Calculated properties

* zinc-blende aluminum arsenide, neutral Al antisite on the As site (AlAs), cell size N$_{atoms}$ = 54: PBE (remark: doubtful) net spin moment of the cell 2 μB
* NiAs$_{2}$O$_{6}$ (space group P$\bar{3}$1m, #162), neutral Ni antisite on the As site (NiAs), cell size N$_{atoms}$ = 27: PBE net spin moment of the cell 7.002 μB, largest spin moment on one atom 1.674 μB
* Si$_{2}$CO$_{6}$ (space group C2, #5), neutral H in an interstitial position (H$_{\mathrm{i}}$), cell size N$_{atoms}$ = 36: LDA net spin moment of the cell 1 μB, largest spin moment on one atom 0.249 μB
* Al$_{4}$PAs$_{2}$Sb (space group R3m, #160), neutral Al antisite on the Sb site (AlSb), cell size N$_{atoms}$ = 32: PBE (remark: doubtful) net spin moment of the cell 0.206 μB, largest spin moment on one atom 0.019 μB
* MgScAlO$_{4}$ (space group R3m, #160), substitutional Ge impurity at the Al site (GeAl), +0.5% biaxial strain in the (0001) plane (indexed on the ordered cell), 1 in 4: PBEsol (remark: doubtful) net spin moment of the cell 0.122 μB, largest spin moment on one atom 0.087 μB
* Al2NP (space group P3m1), Mg substituting for Al (4-fold site), under +1% of biaxial strain in the (0001) plane (on the ordered crystal's own axes), 1 in 18: LDA (remark: doubtful: the moment doesn't fit the electron count, so bands are partly filled on this k-mesh) net spin moment of the cell 0.515 μB, largest spin moment on one atom 0.091 μB
* rutile (titanium dioxide), substitutional N impurity at the O site (NO), 1 of 16 replaced: PBE+U (remark: doubtful) net spin moment of the cell 1 μB
* Au$_{2}$ClBr (space group I4$_{1}$md, #109), neutral Cl vacancy (VCl), 32-atom simulation cell, -2.4% equibiaxial strain parallel to (001): PBE net spin moment of the cell 1 μB, largest spin moment on one atom 0.112 μB
* SiC3 (space group R3m), N substituting for C (next to 3 C and 1 Si), under -0.75% of biaxial strain in the (0001) plane ({111} on the underlying cubic axes), 1 in 21: PBE net spin moment of the cell 1 μB, largest spin moment on one atom 0.637 μB
* Li$_{2}$NbBiO$_{6}$ (space group R$\bar{3}$, #148), substitutional Ti impurity at the Bi site (TiBi), 1 of 4 replaced: RPBE net spin moment of the cell 1 μB, largest spin moment on one atom 0.148 μB
* Al$_{4}$Se$_{3}$S (space group P3m1, #156), substitutional Cd impurity at the Al site (CdAl) (site 4 of 4), 1 of 16 replaced: r2SCAN+D3(BJ) net spin moment of the cell 1 μB, largest spin moment on one atom 0.063 μB
* HfTiGe2Te8 (space group Cm), neutral Ge vacancy (next to 3 Te and 1 Ti), 36-atom cell: vdW-DF-C09 (remark: doubtful) net spin moment of the cell 0.219 μB, largest spin moment on one atom 0.078 μB
* Al₂GaInN₁₂Sc₈ (space group No. 2), neutral missing scandium atom (site 1 of 4), 24-atom host supercell: PBE (remark: doubtful) net spin moment of the cell 0.277 μB, largest spin moment on one atom 0.107 μB
* lanarkite (Pb$_{2}$SO$_{5}$), substitutional In impurity at the Pb site (InPb) (5-fold site), 12.5% In-doped: r2SCAN net spin moment of the cell 1 μB, largest spin moment on one atom 0.440 μB
* strontium titanate (SrTiO$_{3}$) (space group R3m, #160), substitutional vanadium impurity at the Ti site, 25% V-doped: r2SCAN (remark: doubtful) net spin moment of the cell 1 μB
* Ga$_{3}$AlPAs$_{3}$ (space group Pm, #6), neutral Ga antisite on the P site (GaP), cell size N$_{atoms}$ = 32: SCAN (remark: doubtful: the moment doesn't fit the electron count, so bands are partly filled on this k-mesh) net spin moment of the cell 0.738 μB, largest spin moment on one atom 0.099 μB